a free-standing (-111) film of 8 cation layers cut from monoclinic (P21/c) Hf0.5Zr0.5O2, Hf and Zr in alternate planes, with 4 × (O replaced by 2 F) on each face per 44 Å² cell | r²SCAN+rVV10 (remark: not checked against measurements) | separation of cation layers 1 and 2 (layer 1 outermost, mean of the two faces) 3.305 Å | separation of cation layers 2 and 3 (layer 1 outermost, mean of the two faces) 3.150 Å | separation of cation layers 3 and 4 (layer 1 outermost, mean of the two faces) 3.151 Å | separation of cation layers 4 and 5 (layer 1 outermost, mean of the two faces) 3.148 Å